a free-standing (010) film of 2 cation layers cut from polar orthorhombic (Pmn21) HfO2 (indexed on a 3.4 × 5.1 × 3.8 Å cell, bare) was studied in LDA on r2SCAN+rVV10 geometries (remark: not checked against measurements), where its surface formation energy (mean of both faces) equals 1.1 J m-2, its energy measured from that of the bulk P21/c monoclinic structure equals 1010.3 meV per cation, its total energy of the corresponding bulk phase relative to the bulk m-phase (P21/c) equals 101.0 meV per cation and its size of the vacuum-level shift from one face to the other equals 0.00 eV. a Pca2_1 ZrO$_{2}$ (001) slab in vacuum (6 cation layers) (polar axis c, with 3 H2O taken up on each face and 1 × (H⁺ taken off on the positive face and H⁺ added on the negative face) per 27 Å² cell) was studied in r2SCAN on r2SCAN+rVV10 geometries (remark: not checked against measurements), where its surface formation energy (mean of both faces, relative to the crystal and free H2O at 0 K) equals -0.6 J m-2, its energy above the monoclinic bulk (space group P21/c), with H$_{2}$O referenced to the free molecule at 0 K equals -103.0 meV per cation and its total energy of the corresponding bulk phase relative to the bulk m-phase (P21/c) equals 50.0 meV per cation. a Pca2_1 Hf$_{0.5}$Zr$_{0.5}$O$_{2}$ (100) slab in vacuum (6 cation layers) (polar axis c, Hf and Zr in alternate planes, with 3 H2O taken up on each face per 26 Å² cell) was studied in r2SCAN+rVV10 (remark: this method missed its lab check), where its surface formation energy (mean of both faces, relative to the crystal and free H2O at 0 K) equals -0.5 J m-2 and its E$_{ads}$ per H$_{2}$O on the clean slab (negative if exothermic) equals -1.277 eV.